DFT results

| compound | symmetry | functional | density of states within about 0.4 eV of the Fermi level [states/eV per atom] |
|---|---|---|---|
| ordered NbWS<sub>3.5</sub>Te<sub>0.5</sub> | P3m1 | HSE06+D3(BJ) | 0.385 |
| Mg-Y-Cu compound Mg<sub>3</sub>Y<sub>2</sub>Cu | P6<sub>3</sub>/mmc | r²SCAN+SOC | 0.935 |